According to r²SCAN+U, BaNi2(AsO4)2 [R-3, #148] has a magnitude of the Ni quadrupole coupling constant of 0.538 MHz, a maximum nickel nuclear quadrupole resonance (NQR) frequency of 0.269 MHz, an arsenic electric field gradient (Vzz) of -6.75 ×10²¹ V/m², a ηQ(As) of 0.00, a magnitude of the As quadrupole coupling constant of 50.7 MHz and a maximum arsenic nuclear quadrupole resonance (NQR) frequency of 25.4 MHz. According to r²SCAN+rVV10, Fr2TeBr4Cl2 [I4/mmm] has a magnitude of the Br quadrupole coupling constant of 274 MHz, a maximum bromine nuclear quadrupole resonance (NQR) frequency of 137 MHz, a chlorine electric field gradient (Vzz) of 16.4 ×10²¹ V/m², a ηQ(Cl) of 0.00, a magnitude of the Cl quadrupole coupling constant of 32.4 MHz and a maximum chlorine nuclear quadrupole resonance (NQR) frequency of 16.2 MHz. According to DFT-r2SCAN, LaMgB [Cmcm, #63] has a magnitude of the Mg quadrupole coupling constant of 1.74 MHz, a maximum magnesium nuclear quadrupole resonance (NQR) frequency of 0.499 MHz, a boron electric field gradient (Vzz) of -1.66 ×10²¹ V/m², a ηQ(B) of 0.01, a magnitude of the B quadrupole coupling constant of 1.63 MHz and a maximum boron nuclear quadrupole resonance (NQR) frequency of 0.816 MHz. At the DFT-r2SCAN level, LiLaO2 [P21/c, #14] shows a magnitude of the La quadrupole coupling constant of 36.9 MHz and a maximum lanthanum nuclear quadrupole resonance (NQR) frequency of 7.17 MHz. According to DFT-r2SCAN, V4Cr3Al [P4/mmm, #123] has a magnitude of the Al quadrupole coupling constant of 0.385 MHz and a maximum aluminum nuclear quadrupole resonance (NQR) frequency of 0.115 MHz. According to DFT-r2SCAN, Sc3Ni2Ru [P4/mmm, #123] has a magnitude of the Ru quadrupole coupling constant of 49.7 MHz and a maximum ruthenium nuclear quadrupole resonance (NQR) frequency of 14.9 MHz. At the DFT-r2SCAN level, NiInSn3 [C2/m, #12] shows a magnitude of the In quadrupole coupling constant of 218 MHz and a maximum indium nuclear quadrupole resonance (NQR) frequency of 34.1 MHz. At the r²SCAN+rVV10 level, Ga2Te2ICl [Cm, #8] shows a magnitude of the Cl quadrupole coupling constant of 37.3 MHz and a maximum chlorine nuclear quadrupole resonance (NQR) frequency of 18.6 MHz. At the r²SCAN+rVV10 level, Rb2Cu2GeCl6 [C2/m] shows a magnitude of the Cu quadrupole coupling constant of 59.8 MHz, a maximum copper nuclear quadrupole resonance (NQR) frequency of 29.9 MHz, a germanium electric field gradient (Vzz) of -1.12 ×10²¹ V/m², a ηQ(Ge) of 0.85, a magnitude of the Ge quadrupole coupling constant of 5.32 MHz and a maximum germanium nuclear quadrupole resonance (NQR) frequency of 0.833 MHz. According to r²SCAN+rVV10, Rb3Bi2As [C2/c, #15] has a magnitude of the As quadrupole coupling constant of 185 MHz and a maximum arsenic nuclear quadrupole resonance (NQR) frequency of 101 MHz. At the DFT-r2SCAN level, Li3Sr2C6O6N6F [P63/m, #176] shows a magnitude of the O quadrupole coupling constant of 7.61 MHz, a maximum oxygen nuclear quadrupole resonance (NQR) frequency of 2.03 MHz, a nitrogen electric field gradient (Vzz) of 5.30 ×10²¹ V/m², a ηQ(N) of 0.90, a magnitude of the N quadrupole coupling constant of 2.62 MHz and a maximum nitrogen nuclear quadrupole resonance (NQR) frequency of 2.55 MHz. At the r²SCAN+U level, Bi2NiTeO8 [Cmmm, #65] shows a magnitude of the Ni quadrupole coupling constant of 39.7 MHz, a maximum nickel nuclear quadrupole resonance (NQR) frequency of 20.1 MHz, a tellurium electric field gradient (Vzz) of -5.44 ×10²¹ V/m² and a ηQ(Te) of 0.79. At the r²SCAN+rVV10 level, BiIn2GaI6 [R3, #146] shows a magnitude of the Ga quadrupole coupling constant of 1.47 MHz and a maximum gallium nuclear quadrupole resonance (NQR) frequency of 0.737 MHz. According to r²SCAN+rVV10, Ba4As2ICl [P2/m] has a magnitude of the Cl quadrupole coupling constant of 1.12 MHz and a maximum chlorine nuclear quadrupole resonance (NQR) frequency of 0.593 MHz. At the DFT-r2SCAN level, Hf2ZrGa4 [I4/mmm, #139] shows a magnitude of the Zr quadrupole coupling constant of 47.5 MHz, a maximum zirconium nuclear quadrupole resonance (NQR) frequency of 14.2 MHz, a gallium electric field gradient (Vzz) of -6.55 ×10²¹ V/m², a ηQ(Ga) of 0.70, a magnitude of the Ga quadrupole coupling constant of 27.1 MHz and a maximum gallium nuclear quadrupole resonance (NQR) frequency of 14.6 MHz. At the DFT-r2SCAN level, Mg2PdPt [I4/mmm, #139] shows a magnitude of the Pd quadrupole coupling constant of 75.9 MHz and a maximum palladium nuclear quadrupole resonance (NQR) frequency of 22.8 MHz.